formula  symmetry  theory  remark  result
SnCdPbTe3  P3m1, #156  HSE06  doubtful  calculated bandgap 0.24 eV
SrMgZn2  R3m  SevenNet-l3i5 (machine-learned potential)  -  elastic constant C44 10.89 GPa; polycrystalline Poisson's ratio ν (Hill average) 0.304; longitudinal acoustic velocity (polycrystalline average) 3.523 km s⁻¹; transverse sound velocity vt of the polycrystalline aggregate 1.869 km s⁻¹; θD from the mean sound velocity 210.8 K
Mg2TeO5  Cmcm, #63  r2SCAN+D3(BJ)-ATM  -  CBM effective mass 0.47 m₀
2H-VTe2  -  rVV10  -  net spin moment 0.31 μB per atom